Calculated properties

β-Si3N4(0001) surface with 6.0 NH2 groups and 6.0 NH groups per nm², etch step (*N)2(*NH)Si(OH) + HF(g) + H2O(g) → (*N)2SiF(OH)···*NH2 + H2O(g) (HF adding across the Si-N back bond (to *NH), with H2O as the proton's relay), in-plane cell area of 1.50 nm² by r2SCAN+rVV10 (remark: not checked against measurements; a proton is already shared or passed in the adsorbed state) => E_coads (both molecules before reaction, negative when bound) -1.41 eV
(101) surface of α-cristobalite SiO2 with 4.9 Q³ silanols per nm², reaction O-Ta(NMe2)4* + H2O + H2O → O-Ta(NMe2)3(OH)* + HNMe2 + H2O (co-reactant's ligand exchange; following O-H* + Ta(NMe2)5 → O-Ta(NMe2)4* + HNMe2; the grafted Ta is bonded to one O of the surface), simulation cell of area 1.63 nm² by RPBE//r2SCAN+rVV10 (remark: not checked against measurements) => ΔE_coads, both molecules before reaction, negative if bound -0.58 eV, reaction energy after byproduct desorption, relative to the separated reactants -0.90 eV, overall reaction energy at the most favourable site found (isolated reactants → isolated products) -1.05 eV, relative energy of the adsorbed product state before desorption (separated reactants = 0) -0.56 eV, product desorption energy, both gaseous products -0.33 eV